First-principles data

| Crystal | Case | Method | Remark | ν̃_harm of the band's lowest-wavenumber component [1/cm] | ω_harm (highest mode of the band) [1/cm] |
|---|---|---|---|---|---|
| β-Si3N4(0001) with 6.0 NH2 and 6.0 NH per nm² | band of the symmetric N-H stretch of weakly hydrogen-bonded NH2 bonded to Si (7 modes per cell) at the reacting site before the step N-H* + HfI4 → N-HfI3* + HI, 1.5 nm² cell | r²SCAN+rVV10 | such values missed their lab check in r2SCAN+rVV10 | 3496 | 3500 |